DFT results

CaDy3CrMn3B16 in Pm by r2SCAN meta-GGA → modulus of rigidity 195 GPa, Young's modulus of elasticity 432 GPa
rhombohedral Rb7Na3Er4IO3F21 in R3 by r2SCAN+rVV10 → cell volume per atom 17.0 Å3/atom